| Compound | Space group | System | Method | Remark | Substitution energy [eV] |
|---|---|---|---|---|---|
| Mg2LaTaN4 | Pmn21 | P(N) (site 1 of 3), substitution level 1/16 | HSE | - | 1.05 |
| La3LuO6 | Pm | S(O) (site 1 of 6), substitution level 1/18 | r2SCAN+D4 | - | 2.54 |
| ε-Fe5Al8 | - | Pt(Fe) (12-fold site), substitution level 1/10 | HSE | doubtful: it includes the strain energy of another functional's geometry | -1.88 |
| ferroelectric LN | - | Lu(Nb), substitution level 1/8 | GGA-PBEsol | doubtful: the cell isn't fully relaxed | 3.74 |